DFT (r2SCAN) gives Ni₅Ir₂Ga (Fmmm) an unscreened free-electron (Drude) plasma energy of 4.49 eV, a lowest bare plasma energy over all polarisations of 4.19 eV, an energy of the lowest plasmon mode of 15.17 eV, a localized surface plasmon resonance quality factor −ε1/ε2 at 633 nm of 0.42, a solar energy absorption of an opaque layer of 30 % and a luminous transmittance T_lum for a 10 nm thin film of 17 %.
r2SCAN+rVV10 gives Sb₃SeI₇ (P3m1) a hull distance of 16 meV per atom, a cohesive energy per atom of 2.28 eV per atom, a D_calc of 5.21 g/cm^3 and a formation enthalpy with spin-orbit coupling of -0.336 eV per atom.
DFT (r2SCAN) predicts that Rh₂ZnGa (P4/mmm) has a 4p orbital population per Ga atom (occupied states) of 2.2 and an occupied Ga 4p band centre relative to EF of -4.14 eV.
hybrid DFT (HSE06) gives Ca₃ErTi₄O₁₂ (Pm) (remark: 4f moments left out) a maximum absolute local magnetic moment on Ti (atomic-sphere integration) of 0.19 Bohr magnetons.
DFT (r2SCAN) predicts that CsAl(SO4)2 (P-3m1) has a ⟨q_Bader⟩(Cs) of 0.93 e, a ⟨q_Bader⟩(Al) of 2.65 e, a ⟨q_Bader⟩(S) of 4.18 e and a ⟨q_Bader⟩(O) of -1.49 e.
DFT (r2SCAN) gives Mg₂Co₃Ni (R-3m) a ΔEf of 0.0 eV per atom.
DFT (r2SCAN) predicts that MnCoRh₂ (P4/mmm) has an unscreened free-electron (Drude) plasma energy of 5.55 eV, a lowest bare plasma energy over all polarisations of 5.35 eV, a localized surface plasmon resonance quality factor −ε1/ε2 at 633 nm of 0.18, a solar energy absorption of an opaque layer of 38 %, a luminous transmittance T_lum for a 10 nm thin film of 19 % and a width of the photon-energy range with hyperbolic dispersion of 0.00 eV.
DFT (r2SCAN) gives BaSc(BO₃)₂ (C2/c) a ΔEf of -2.9 eV per atom.
DFT (r2SCAN) gives Mg₂Rh (Cmcm) a DOS at EF of 0.28 per eV per atom.
DFT (r2SCAN) predicts that La2Pd6AuB (C2/m) has a ⟨q_Bader⟩(La) of 1.64 e, a ⟨q_Bader⟩(Pd) of -0.47 e, a ⟨q_Bader⟩(Au) of -0.71 e and a ⟨q_Bader⟩(B) of 0.24 e.
DFT (r2SCAN) predicts that La₆NiAl₂ (P-62m) has an ε′(633 nm) of -14 and an imaginary part of the relative permittivity at 633 nm of 22.
r2SCAN+rVV10 gives Tl₃Nd₂TbTe₆ (C2/m) (remark: 4f levels left out) a hull distance of 1 meV per atom, a D_calc of 7.16 g/cm^3 and a formation enthalpy with spin-orbit coupling of -1.211 eV per atom.
r2SCAN+rVV10 gives C4H2Cl2N4O2 (C2/c) a 2p orbital population per N atom (occupied states) of 3.3, a mean energy of the filled nitrogen 2p states measured from the valence band edge of -4.70 eV, a 3p orbital population per Cl atom (occupied states) of 5.0 and a mean energy of the filled chlorine 3p states measured from the valence band edge of -2.78 eV.
DFT (r2SCAN) gives Sr2CaV2O8 (R-3m) a C11 of 133 GPa, a C12 of 53.5 GPa, a C13 of 72.8 GPa, a C33 of 223 GPa, a C44 of 24.4 GPa and a C14 of 0.7 GPa.
r2SCAN+rVV10 predicts that La₄YSe₇ (Cm) has a principal component of the electric field gradient at the yttrium site of -0.91 ×10²¹ V/m² and an EFG asymmetry (Y) of 0.66.
DFT (r2SCAN) predicts that Sc₄SiPTe₂ (P2/m) has a color coordinate L* of 68, an a* of 4, a CIELAB yellow-blue coordinate b* of 1 and a chroma C* of 4.